With rev-vdW-DF2, we obtain for the reaction AlH(CH3)2* → AlH(CH3)* + CH3* on Al-terminated RuAl(100) precovered with 2.5 (EtCp) per nm² (1.61 nm² cell) (remark: this method missed its lab check on clean surfaces' barriers; the barrier may be too high, as the path starts above the reactants' lowest state; the layer rearranges into a higher form than its reference, and a lower one may exist; the search may have missed a lower arrangement of the layer; the barrier may be too low, as DFT didn't follow the whole path) an E$_{TS}$ relative to the gas-phase reactant of 0.35 eV. Calculations on the aqueous cleavage of the Si-O bond of SiH2(SiH3)-OH (a cluster model of silicon) by water (helped by H3PO4) (3 extra explicit H2O, [etchant] = 1 M, associative pathway) with PBE0-D3(BJ)/SMD//B3LYP-D4 (remark: this method missed its lab check; in ωB97M-V/SMD it lies below a neighboring minimum, so is no barrier from that side) yield a first transition-state free energy with respect to infinitely separated reactants (silicon–oxygen bond formation and hydrogen transfer, 25 °C) of 52.1 kJ/mol. With HSE06 hybrid DFT, we obtain for a C vacancy near the interface of nitrided SiO2 on the polar faces of 4H-SiC (5.8 Å into the 4H-SiC from interface 2, the C face, (000-1), of 4H-SiC against nitrided SiO2, at a site bonded to 4 Si) (remark: one site in one model; this method missed its lab check) a Fermi contact coupling of 29Si at the atom carrying the most spin, charge state +1 of -169.1 MHz. With PBE0-D3(BJ)/SMD//B3LYP-D4, we obtain for W–N bond breaking by HF(aq) aided by H$_{3}$O⁺(aq) at an oxidized tungsten nitride surface (cluster model: WO$_{2}$(OH)-NHWO$_{2}$OH) (3 extra explicit H2O, [preassociated etchant] = 1 M, via initial coordination of the entering group to the metal) (remark: this method missed its lab check; includes the metal's uptake of water; the metal may hold too few waters; forms with a further bridge, which can be much lower, were left out) a ΔG(separated reactants → reactant complex) at 25 °C of -18.4 kJ/mol, a first transition-state free energy with respect to infinitely separated reactants (tungsten–fluorine bond formation and hydrogen transfer, 25 °C) of -8.6 kJ/mol, a ΔG(INT) relative to isolated reactants (bond unbroken, new metal-bound group other than H₂O, T = 25 °C) of -47.7 kJ/mol, a Gibbs free energy of TS2 (W–N bond cleavage) relative to the separated reactants at 25 °C of -20.5 kJ/mol and a ΔG of the product complex vs. separated reactants (25 °C) of -113.3 kJ/mol. Calculations on an O atom (bonded to 2 In and 1 Ga at 1.83 to 2.07 Å) in amorphous InGaZnO4 (cooled at 3 K/ps) (defect-free, quenched sample 6) with LAK on r2SCAN geometries (remark: such values missed their lab check; a learned potential made the glass) yield a ¹⁷O quadrupolar coupling constant C_Q of 4.91 MHz. Calculations on Mn on Nb's site in NbSi2 in P6222 with RPBE on r2SCAN geometries (remark: not checked against measurements) yield a solution energy of Mn relative to bulk Mn and bulk Nb of 1.45 eV. With ωB97X-D3(BJ), we obtain for the oxidative addition reaction Rh(CH$_{2}$CHCH$_{2}$)(CO) + H$_{2}$S → RhH(CH$_{2}$CHCH$_{2}$)(SH)(CO) in the gas phase a relative entropy of the transition state with respect to the separated reactants at 298 K and 1 bar, singlet pathway of -160.7 J/(mol K) and a ΔZPE‡ (singlet path, relative to separated reactants) of 4.3 kJ/mol. Calculations on a metal with a share of the trapped electrons at an O vacancy holding one H (charge -1; with two electrons trapped on metals) in a-In-Ga-O (cation ratio In:Ga = 3:1) with r2SCAN meta-GGA (remark: such values missed their lab check, which had only other elements; a learned potential made the glass; most sites may ionize in a larger cell; some sites aren't minima in HSE06; some sites include a lasting rearrangement of the glass; most sites are probably less stable than at charge +1) yield a 6-site mean of the magnitude of C_Q = eQV_zz/h for In-115 bound to 5 O of 145 MHz. Calculations on the In$_{\mathrm{Zr}}$ defect in ZrSi$_{2}$ (zirconium disilicide) in Cmcm, No. 63 with RPBE on r2SCAN geometries (remark: not checked against measurements) yield a solution energy of In relative to bulk In and bulk Zr of 4.98 eV. Calculations on polar orthorhombic (Pca21) Hf$_{0.5}$Zr$_{0.5}$O$_{2}$ with Al on 3.12% of the cation sites and P on 3.12% of the cation sites (0 GPa, Hf$_{15}$Zr$_{15}$AlPO$_{64}$ quasirandom supercell, single configuration, single domain, 1-axis on the long axis, 3-axis on the polarization vector as defined from cubic fluorite) with HSE06 hybrid DFT (remark: not checked against measurements) yield a second-order elastic constant C11 of 274 GPa, a second-order elastic constant C22 of 368 GPa, a second-order elastic constant C33 of 379 GPa, a second-order elastic constant C23 of 120 GPa, a second-order elastic constant C13 of 79 GPa and a second-order elastic constant C12 of 101 GPa. Calculations on In on Ge's site next to interstitial F in diamond-cubic Ge in Fd-3m (in its lowest form at each charge) with r2SCAN meta-GGA yield a lowest principal value of the force dipole tensor at defect charge q = 0 (positive when it dilates the crystal) of 9.1 eV, a second-largest principal component of the elastic dipole tensor for charge state 0 (positive if the defect expands the lattice) of 10.1 eV and an elastic dipole tensor, max. principal value (q = 0, > 0 for expansion) of 15.6 eV. Calculations on the first transition state in the aqueous cleavage of the Cd-Te bond of Cd(OH)(H2O)2-TeH (a cluster model of CdTe) by HBr (3 further explicit waters, etchant at 1 mol/L, its parts already together, a path on which the metal first binds the new group; at this point: Cd-Br forms) with ωB97M-V/SMD//B3LYP-D4 yield a Cd-Te Wiberg bond order (bond to the leaving group) of 0.54, a q$_{IAO}$(central Cd) of 1.39 e and a charge of the departing Te atom in the intrinsic atomic orbital basis of -0.59 e. Calculations on a surface O atom (bonded to 3 Ti, and to Cl of the adsorbate; 0.5 Å below the adsorbate-free surface's top heavy atom) beside intact adsorbed ClF3 on TiO$_{2}$(101) (anatase, clean surface) (adsorbed at an areal density of 0.86/nm²) with HSE06 ΔSCF on r2SCAN+rVV10 geometries (remark: its lab check passed, but had no case like this; at best metastable, as a reacted form is lower) yield an O 1s core ionization energy (relative to the vacuum level of the surface with no adsorbate, calibrated using one experimental peak) of 536.53 eV and a XPS chemical shift of O 1s from the substrate component of 0.89 eV. Calculations on La$_{\mathrm{Al}}$-V$_{\mathrm{O}}$ in alpha-aluminium oxide (M$_{tot}$ = 1 μ_B at q = +1, M$_{tot}$ = 0 μ_B at q = 0) with HISS (remark: such values missed their lab check) yield a vertical emission energy for recombination of a conduction band electron with the defect in charge state +1 of 2.54 eV, a vertical optical ionization energy, electron to the conduction band, initial charge state 0 of 5.52 eV, a vertical optical emission energy, defect to valence band, charge 0 before capture of 3.93 eV and a vertical photoionization energy for hole emission from charge state +1 of 6.90 eV. Calculations on Zr$_{\mathrm{Al}}$-V$_{\mathrm{N}}$ in 2H-aluminum nitride (charge -1, spin 1/2, about Cs symmetry, nucleus: Al with 4 N at 1.87 to 1.90 Å, 5.3 Å from the atom with the most spin, mean of 2 alike) with PBEsol on HSE06 geometries yield a net unpaired spin inside the atomic Voronoi polyhedron of 0.011 electrons. Calculations on a C atom (in C11H10Co2O5; bonded to 2 C and 2 Co) of the adsorbed product of the step CCTBA → CO* + C11H10Co2O5* (CCTBA dissociates at its Co-C bond) on clean Ir(111) surface (adsorbed at an areal density of 0.98/nm²) with PBEsol ΔSCF on r2SCAN+rVV10 geometries (remark: its lab check passed, but had no case like this; the product may have lower forms) yield a C 1s binding energy (referenced to the Fermi level, calibrated to one measured line) of 283.74 eV. Calculations on the elementary step Si$_{3}$H$_{8}$* → SiH$_{3}$SiH$_{2}$SiH$_{2}$* + H* on tetragonal MoSi$_{2}$(112) (Si termination) with C$_{6}$H$_{6}$ pre-adsorbed at 1.8 per nm² (periodic surface cell of 1.65 square nanometres) with harmonic transition-state theory on rev-vdW-DF2 (remark: this method missed its lab check on clean surfaces' barriers; an adsorbed state may be short-lived) yield a log10 of the reverse rate constant in s⁻¹ at 300 °C, per site at unit coverages of 0.8. Calculations on Os (osmium) in P6$_{3}$/mmc, No. 194 with r2SCAN meta-GGA yield a c of 4.316 angstrom. Experimentally, it has a = 2.735, c = 4.319 Å (hcp, 293 K). Calculations on acetylacetone (enol) adsorbed on β-Si3N4(10-10) with 4.5 NH2 and 4.5 NH per nm² (coverage 0.76 per nm², reacted: split into C5H7O2 (unbound) and H (on N), 1 O-H bond opened) with rev-vdW-DF2//r2SCAN+rVV10 (remark: not checked against measurements; other products may be lower) yield an adsorption energy of the reacted state relative to the gas-phase molecule (negative if exothermic) of -0.99 eV. Calculations on an In atom (bonded to 5 O; 2.85 Å from the defect) at two interstitial H from a split H2 (charge 0; as one H on metal and a hydroxyl; the metals nearest to either H are In at 1.8 Å, Zn at 2.3 Å, Zn at 2.4 Å, In at 2.8 Å and In at 2.8 Å) in a-In-Zn-O (cation ratio In:Zn = 5:1) with r2SCAN meta-GGA (remark: not checked against measurements; a learned potential made the glass; with the core hole its sign may differ) yield an initial-state chemical shift of the In 1s binding energy from its mean in the defect-free film of 0.35 eV and an initial-state chemical shift of the In 1s XPS binding energy from the same atom's defect-free value of 0.33 eV. With r2SCAN+rVV10, we obtain for a neutral Se atom on Ge's site in H/Ge(110) (1.36 nm² simulation cell) (remark: this method missed its lab check) a 6th-to-3rd-layer segregation energy, negative when segregation is favoured of 0.03 eV and an E$_{seg}$(6→4), negative = favourable of -0.01 eV. With DD-PBE0 on HSE06 geometries, we obtain for Co on La's site in hexagonal La2O3 in P-3m1 (charge -1, spin 3/2, about C3v symmetry, nucleus: O with 1 Co at 2.08 Å and 4 La at 2.33 to 3.24 Å, 2.08 Å from the atom with the most spin) an a$_{iso}$(¹⁷O) of -11.3 MHz, a ¹⁷O anisotropic hfi parameter (A∥ − a)/2 of -2.89 MHz, an oxygen-17 quadrupole coupling constant (QCC) of -2.71 MHz and a net unpaired spin inside the atomic Voronoi polyhedron of 0.057 electrons. Calculations on the band of the wag of H bonded to two B (mixed with the motion of the slab's own bonds; Si-B stretch of BH bonded to B and Si; the lower in wavenumber of 2 such; one mode per cell) at the reacting site after the step Si-H* + B2H6 → Si-B2H5* + H2 on Si(100)-(2×1), with one H on each dimer atom (1.2 nm² cell) with rev-vdW-DF2 (remark: not checked against measurements; the product may have lower forms) yield an out-of-plane IR intensity per cell of 2.5 km/mol. Calculations on an ordered monolayer of the phosphonic acid C18H39O3P (R-PO(OH)2 → RPO3H* + H*, R = octadecyl, H* on a surface anion) on pristine GaN(10$\bar{1}$0) (packing density 2.43 molecules/nm², 2 per supercell) with r2SCAN+rVV10 on rev-vdW-DF2 geometries (remark: not checked against measurements; protons moved, so the layer isn't quite the equation's product) yield a reaction energy per molecule relative to the uncoated surface and gas-phase molecules (negative = favorable) of -6.80 eV. Calculations on a rocksalt MgO/ZnO (111) superlattice (1/1 cation-layer stacking, stress-free R$\bar{3}$m structure, a$_{pc}$ ≤ b$_{pc}$ ≤ c$_{pc}$, monodomain, fixed strain, T = 0 K) with DFT-LDA (remark: not checked against measurements; r2SCAN+rVV10 misses the rise in permittivity seen in real (Be,Mg)O films) yield a static relative permittivity ε$_{r}$ (lowest principal value) of 13.6, an intermediate principal static dielectric constant of 16.1 and a largest principal static dielectric constant of 16.1. With RPBE on r2SCAN+rVV10 geometries, we obtain for one rhenium atom on an unsupported 1T-PtS$_{2}$ monolayer with two sulfur vacancies, one on each side, at the closest possible distance (remark: the same calculation in r2SCAN+rVV10 missed its lab check; the empty opening is metastable; a lower state that displaces an atom of the sheet isn't counted) a depth of the deepest binding site below the free-atom energy (positive if bound) of 4.66 eV. With B3LYP-D4/C-PCM, we obtain for the third intermediate in the aqueous cleavage of the Si-O bond of SiF3-OAl(OH)2(H2O) (a cluster model of a silicate of Al) by H3PO4 (3 further explicit waters, etchant at 1 mol/L, associative path; at this point: adduct) a Si–O_LG distance (LG: leaving group) of 1.821 angstrom. With r2SCAN+rVV10, we obtain for perovskite SrTiO3 with 2 Pb for Sr in 8 formula units (one quasi-random cell, stress-free, space group Pm) (remark: not checked against measurements) a Sr effective coordination number of 11.6, a maximum Sr displacement from the ideal position of 0.11 angstrom, a mean bond distance around Ti of 1.945 angstrom, a min. Ti bond length of 1.861 angstrom, a Ti effective coordination number of 5.8 and a maximum Ti displacement from the ideal position of 0.13 angstrom. With LAK on r2SCAN geometries, we obtain for an In atom (bonded to 4 O and 1 H; to 5 O without the defect; 2.16 Å from the defect) at an O vacancy holding one H (charge -1; as H on metal; the missing O was bonded to 3 In; nearest metals In at 1.9 Å, In at 2.2 Å, In at 2.2 Å, Zn at 3.5 Å and Zn at 3.5 Å) in amorphous oxide with a metal composition of In:Ga:Zn = 3:1:2 (remark: such values missed their lab check, which had only other elements; a learned potential made the glass; it may ionize in a larger cell; metals trap two of the electrons, and in HSE06 such forms are almost never as stable as charge +1; includes a lasting rearrangement of the glass; the sign means little, as η is near 1) a C_Q(¹¹⁵In) of -146 MHz. With LAK on r2SCAN geometries, we obtain for a Ga atom (bonded to 4 O at 1.84 to 1.87 Å) in amorphous In-Ga-Zn oxide (In:Ga:Zn = 3:2:1) (defect-free, quenched sample 8) (remark: such values missed their lab check; a learned potential made the glass) a ⁷¹Ga C_Q of 8.9 MHz. With HSE06 hybrid DFT, we obtain for the Ta$_{\mathrm{Hf}}$ defect in ordered Hf$_{0.5}$Zr$_{0.5}$O$_{2}$ in Pc, No. 7 (M$_{tot}$ = 0 μ_B at q = -3, M$_{tot}$ = 1 μ_B at q = -4) (remark: such energies were too low in their lab check) a vertical optical ionization energy, electron to the conduction band, initial charge state -4 of 1.34 eV. Calculations on an ordered monolayer of the alcohol C4H10O (R-OH → RO* + ½ H2, R = butyl) on bare Cu(100) surface with optB88-vdW on rev-vdW-DF2 geometries (remark: not checked against measurements; a small difference, which magnifies errors) yield a ΔE$_{rxn}$ per additional molecule for a coverage change from 3.94 to 4.51 nm⁻² (exothermic if negative) of -1.2 eV and a ΔE$_{rxn}$ per additional molecule for a coverage change from 4.51 to 5.26 nm⁻² (exothermic if negative) of -0.9 eV.